First-principles data

Hf2Zr2NbS10 in P-3m1 / r2SCAN+SOC / density of states within about 0.4 eV of the Fermi level: 0.188 states/eV per atom
Ta2Mo2S5Se3 in P3m1 / r2SCAN+rVV10 / density of states within about 0.4 eV of the Fermi level: 0.350 states/eV per atom
SrLaRu2Si2 in P4mm, neutral Ru vacancy, simulation box of 24 atoms / HSE12s / density of states within about 0.4 eV of the Fermi level: 0.543 states/eV per atom
PtPdSi in Pnma, neutral Pd-on-Pt antisite, 24-atom cell / DFT (LDA) / density of states within about 0.4 eV of the Fermi level: 0.193 states/eV per atom
NbAu2 in P6/mmm, substitutional Ga on the Nb site, sublattice concentration 1/9 / DFT-r2SCAN / density of states within about 0.4 eV of the Fermi level: 0.450 states/eV per atom
MoAl5 in C2/c, Mn substituting for Mo, 1 in 6 / DFT-PBEsol / density of states within about 0.4 eV of the Fermi level: 0.308 states/eV per atom / spin polarisation near the Fermi level: 2.00 % / net spin moment of the cell: 0.544 μB / largest spin moment on one atom: 0.662 μB
tungsten digermanide (WGe2) in Fmmm / DFT-HSE06 / density of states within about 0.4 eV of the Fermi level: 0.154 states/eV per atom
Fr2KCdF6 in I4/m, neutral F vacancy (site 1 of 2), simulation box of 30 atoms / HISS (remark: doubtful: a label or description may not fit the structure that was computed) / density of states within about 0.4 eV of the Fermi level: 0.448 states/eV per atom